DFT results

Formula  Space group  System  Functional  Remark  Result
α-Pt2Si  -  r2SCAN structure  LAK + Boltzmann transport with a constant relaxation time  the same calculation in r2SCAN missed its lab check on Hall coefficients for a constant mean free path; the mean Hall coefficient's sign depends on the scattering that is assumed; so anisotropic that a polycrystal's value can lie far from the mean  ordinary low-field Hall coefficient RH for B ∥ a at 295 K (negative for electrons) -0.753 ×10⁻¹⁰ m³/C; initial slope dρ_H/dB of the ordinary Hall resistivity at 295 K for B ∥ c (negative if electron-like) 0.572 ×10⁻¹⁰ m³/C; ordinary ⟨RH⟩ (295 K, B → 0, orientation average) -0.311 ×10⁻¹⁰ m³/C
K–Hf pair (neutral atoms, isolated)  -  lowest electronic state found  scalar-relativistic r2SCAN  -  ΔE from the lowest to the next-lowest electronic configuration found at R = 1.5 Å 0.35 eV; ΔE from the lowest to the next-lowest electronic configuration found at R = 1.6 Å 0.42 eV; ΔE from the lowest to the next-lowest electronic configuration found at R = 1.8 Å 0.46 eV; ΔE from the lowest to the next-lowest electronic configuration found at R = 2 Å 0.45 eV; ΔE from the lowest to the next-lowest electronic configuration found at R = 2.2 Å 0.36 eV; ΔE from the lowest to the next-lowest electronic configuration found at R = 2.4 Å 0.30 eV
Al  Fm-3m  He interstitial at the (111) ISF, relative to its lowest site in the bulk  r2SCAN (VASP)  not checked against measurements  segregation energy at a site with 1 aluminum neighbours, 0.1 Å from the fault centre -0.104 eV; segregation energy at a site with 3 aluminum neighbours, 1.3 Å from the fault centre -0.295 eV; segregation energy at a site with 4 aluminum neighbours, 2.7 Å from the fault centre -0.014 eV; segregation energy at a site with 4 aluminum neighbours, 4.2 Å from the fault centre -0.010 eV; segregation energy at a site with 4 aluminum neighbours, 12.0 Å from the fault centre 0.078 eV
the gas-phase dissociative electron attachment e⁻ + FeCp2 → FeCp⁻ + Cp  -  -  r2SCAN-D4//ωB97X-D3(BJ)  not checked against measurements  thermodynamic threshold (T = 0 K) 3.75 eV